Computed values

Q: What does G0W0@ωB97X-D3(BJ)//ωB97X-D3(BJ) give for gaseous Ir(hfac)(C2H4) (name: (ethylene)(hexafluoroacetylacetonato)iridium) (remark: not checked against measurements)?
A: The binding energy of occupied level 31 (counted from the highest, with levels of like energy grouped) is 33.1 eV, the binding energy of occupied level 32 (counted from the highest, with levels of like energy grouped) is 38.4 eV and the binding energy of occupied level 34 (counted from the highest, with levels of like energy grouped) is 41.1 eV.